With DFT (r2SCAN), we obtain for ZnGaSn (F-43m) a Sn 5s orbital occupancy per atom of 1.6, a tin 5s band centre (filled states only, Fermi level at zero) of -7.16 eV, a Sn 5p orbital occupancy per atom of 2.8 and a tin 5p band centre (filled states only, Fermi level at zero) of -3.42 eV.
Calculations on Y2ZrP3 (I4/mmm) with DFT (r2SCAN) yield an Y 4d orbital occupancy per atom of 2.1, a Zr 4d orbital occupancy per atom of 2.8, a P 3p orbital occupancy per atom of 3.9 and a phosphorus 3p band centre (filled states only, Fermi level at zero) of -3.22 eV.